Simulation summary

- Zn2PtSc3 [P-3m1, No. 164], (11-20)-oriented surface: DFT (r2SCAN) surface energy 1.37 J/m²
- Sn2Pd13Co2Hf3 [C2/m, No. 12], (110)-oriented surface: DFT-PBEsol surface energy 1.87 J/m²
- PbZn2O4 [Imma], (010) surface: DFT (r2SCAN) surface energy 1.00 J/m²
- Al2Ru3Cr [P-3m1, No. 164], (11-20)-oriented surface: DFT (r2SCAN) surface energy 2.45 J/m²
- BeFe4V2Si [P4/mmm, No. 123], (100)-oriented surface, no spin: DFT (r2SCAN) surface energy 3.38 J/m²
- HgKAs [P6_3/mmc, No. 194], (11-20)-oriented surface: r2SCAN+rVV10 surface energy 0.51 J/m²
- MnVK2H6 [Fm-3m, No. 225], (210)-oriented surface: r2SCAN+rVV10 surface energy 0.84 J/m²
- Ti2Pd2In [P4/mbm], (310) surface: DFT (r2SCAN) surface energy 1.61 J/m²